First-principles data

GaAl3N4 (Pm), Pm order with 42% unlike pairs
functional: DFT (LDA)
remark: doubtful: it includes the strain energy of another functional's geometry
E − E(Pm order, 38% unlike pairs): 0.200 meV per atom